Computed values

aqueous Hf(OH)3-OHf(OH)3 + F⁻ reaction (Hf–O cleavage, HfO2 cluster model), with 6 extra explicit water molecules and 1 M etchant, route where the new group first attaches to the metal
functional: ωB97M-V/SMD//B3LYP-D4
remark: this method missed its lab check; includes the metal's uptake of water; the metal may hold too few waters; forms with a further bridge, which can be much lower, were left out
electronic energy ΔE of the prereaction complex referenced to the free reactants: -203.3 kJ/mol
relative electronic energy of TS1 (Hf–F bond forming, separated reactants = 0): -170.5 kJ/mol
electronic energy ΔE of the intact-bond intermediate with a new non-aqua ligand on the metal, measured from the isolated reactants: -228.6 kJ/mol
electronic energy of TS2 (Hf-O bond cleavage) relative to the separated reactants: -187.0 kJ/mol
electronic energy of the post-reaction complex with respect to the separated reactants: -206.4 kJ/mol

A-type lanthanum oxide, defect pair of a N-on-O substitution and a Ge-on-La substitution, charge +1, spin 1/2, on the O site with 4 La at a mean 2.39 Å, about C1 symmetry, nucleus: La with 6 O at 2.36 to 2.69 Å and 1 N at 2.73 Å, 2.73 Å from the atom with the most spin
functional: DD-PBE0 on HSE06 geometries
remark: this charge is never the stable one
local spin population from Voronoi analysis: 0.015 electrons

surface-fluorinated α-Al2O3(0001), 15.3 F nm⁻², ligand transfer F* + TaCl5 → Cl* + TaFCl4, which hands Cl to a top Al atom (originally bonded to 3 O and 3 F), 1.37 nm² surface cell
functional: transition-state theory on rev-vdW-DF2//r2SCAN+rVV10
remark: r2SCAN+rVV10 missed its lab check on barriers; a lower path may exist; a surface atom is also pulled from its site; the products lie above the transition state
log10 of the pseudo-first-order rate constant in s⁻¹ per free site, from the gas at 1 Torr and 150 °C: -21.8
log10 of the pseudo-first-order rate constant in s⁻¹ per free site, from the gas at 1 Torr and 250 °C: -17.4
log10 of the pseudo-first-order rate constant in s⁻¹ per free site, from the gas at 1 Torr and 350 °C: -14.4
log10(k/s⁻¹) from the adsorbed state at 150 °C: -12.4
log10(k/s⁻¹) from the adsorbed state at 250 °C: -7.6
log10(k/s⁻¹) from the adsorbed state at 350 °C: -4.3

capacitor at V = 0 (film: wurtzite Al0.86B0.14N (0001), both electrodes: NiSi2 (111) with Si termination), N = 8 cation planes, ordered alloy, minority cation in zigzag chains, fluorite-type NiSi2 strained to the film, abrupt monodomain model
functional: RPBE on r2SCAN+rVV10 geometries
remark: the same calculation in HSE06 missed its lab check; the electrode is strained by up to 5.8%; an electrode reconstructed
electron injection barrier at the electrode from which the polarization points away: 1.83 eV
n-type SBH (polarization into the interface): 2.47 eV
Φp (P pointing away from the interface): 2.78 eV
hole barrier Φh at the interface with positive bound polarization charge: 2.15 eV

a 5-atom Mn cluster on Ag(111), lowest heaped or upright form
functional: r2SCAN+rVV10
min. d(Mn–Mn), intracluster: 2.55 angstrom
d_min(Ag_surf): 2.67 angstrom
overall charge state of the cluster from Bader charge analysis: 1.47 e
μ_spin(cluster), Hirshfeld: 4.8 Bohr magnetons
energy to detach the cluster from the support with its shape held frozen (positive if bound): 6.49 eV

orthorhombic hafnium oxide (Pca21, no. 29), defect pair of an Al-on-Hf substitution and an Al-on-Hf substitution, charge -1, spin 1/2, about C1 symmetry, nucleus: O with 1 Al at 1.87 Å and 2 Hf at 2.15 to 2.26 Å, 2.85 Å from the atom with the most spin
functional: PBEsol on HSE06 geometries
remark: this charge is never the stable one; the electron may be partly the host's own
isotropic hyperfine parameter a for ¹⁷O: -4.92 MHz
¹⁷O dipolar hyperfine coupling T (A∥ = a_iso + 2T): -8.38 MHz
¹⁷O quadrupole coupling constant: 2.29 MHz
local spin population from Voronoi analysis: 0.052 electrons

HZO (Pc, no. 7), defect pair of a W-on-Hf substitution and a Sr-on-Hf substitution, atomically ordered alloy, global-minimum geometry for each charge state q
functional: r2SCAN
remark: the supercell may bias an open shell's anisotropy; not checked against measurements
slope of defect formation energy vs. (001) biaxial tensile strain, charge state -2, Fermi level at VBM: -204 meV/%
∂E_form/∂ε for [100] uniaxial loading with free lateral relaxation, tensile strain positive, charge -2, Fermi energy at the VBM: -17 meV/%

initially bare 4H-SiC(11-20), after adsorbing 1.9 H per nm², reaction H(g) → H(surface), 1.07 nm² cell
functional: rev-vdW-DF2//r2SCAN+rVV10
remark: r2SCAN+rVV10 missed its lab check on metals
cumulative average reaction energy up to this coverage, starting from zero: -3.63 eV

interstitial hydrogen in amorphous indium gallium oxide (In:Ga = 1:1), 180-atom cell, configuration 1, Fermi energy at the conduction band edge, ½H2 reference
functional: DD-PBE0
remark: a learned potential made the glass; the activation energy is too high, to judge by measurements
formation plus migration energy for long-range diffusion, from the lowest-energy site, charge state +1: 0.53 eV

NbN (P-6m2), Cl trapped at a vacancy of N
functional: RPBE on rescaled r2SCAN geometries
remark: not checked against measurements; the small cell strains the interstitial, raising its energy
log10 of the vacancy concentration per host atom required to trap 50% of the Cl at 100 °C: -101.5
log10 of the vacancy concentration per host atom required to trap 50% of the Cl at 400 °C: -56.0
log10 of the vacancy concentration per host atom required to trap 50% of the Cl at 800 °C: -35.0

cubic carbon (Fd-3m, no. 227), defect pair of substitutional Si and substitutional N, charge -1, Cs symmetry, local vibrational mode: the highest of 2
functional: HSE06 at r2SCAN's lattice
ω_harm: 1476 cm^-1

bilayer of HfSSe (S-Hf-Se from the bottom) on GaSe midway between AbbA BcA and AbbA CaB stacking, anion positions in capital letters, lowest plane first, strained to remove the lattice mismatch
functional: HSE06-D3(BJ) on r2SCAN+rVV10 geometries
remark: not checked against measurements; sensitive to the layer spacing, which this method didn't relax
relative energy (AbbA BcA stacking taken as zero): 26.27 meV per unit cell

a free-standing (110) film of 4 cation layers cut from rutile (P42/mnm) SnO2, 2×1 cell, with 1 × (3 O replaced by 2 N) on each face per 43 Å² cell
functional: PBEsol on r2SCAN+rVV10 geometries
remark: not checked against measurements
surface energy σ (mean of both faces, relative to the crystal and free NH3 and H2O at 0 K): 2.30 J/m^2
E_rel (ref. bulk P42/mnm rutile + free NH3 + free H2O, T = 0 K): 770.9 meV per cation
reaction energy per 3 O replaced by 2 N in the bare film, consuming NH3 and releasing H2O (negative if favorable): 3.118 eV
abs(E_vac(top face) − E_vac(bottom face)): 0.00 eV

reaction Al(N(CH3)3)* → Al* + N(CH3)3* on Rh(111) precovered with 9.9 AlCl per nm², surface cell area 1.01 nm²
functional: RPBE//rev-vdW-DF2
remark: the surface itself rearranges; the layer rearranges into a higher form than its reference, and a lower one may exist; an adsorbed state may be short-lived; the saddle has no imaginary mode on a rigid slab
barrier height from the adsorbed reactant to the transition state: 0.52 eV

amorphous In-Ga-Zn oxide (In:Ga:Zn = 3:2:1), In atom (neighbours O at 2.06, 2.13, 2.25 and 2.54 Å; H at 1.71 Å; nearest metal Zn at 3.05 Å; 1.71 Å from the defect) at an O vacancy with one H 2.8 Å away (charge -1; as H on metal; the missing O was bonded to 4 In; the metals nearest to the vacant site are In at 1.7 Å, In at 2.0 Å, In at 2.2 Å, In at 2.4 Å and Ga at 3.4 Å)
functional: r2SCAN
remark: such values missed their lab check, which had only other elements; a learned potential made the glass; it may ionize in a larger cell; metals trap two of the electrons, and in HSE06 such forms are almost never as stable as charge +1
quadrupole coupling constant C_Q of ¹¹⁵In: -525 MHz
asymmetry parameter of the nuclear quadrupole interaction: 0.36

α-cristobalite SiO2(101) with 4.9 OCH3 per nm², Hf atom (bonded to 4 Cl, and to 2 O of the surface) of intact adsorbed HfCl4, coverage 0.61 per nm²
functional: PBEsol ΔSCF on r2SCAN+rVV10 geometries
remark: not checked against measurements; less sure for a transition metal in a compound
EB(Hf 4f7/2) − EB(Hf 4f7/2 of Hf bonded to 4 Cl in gas-phase HfCl4): -2.30 eV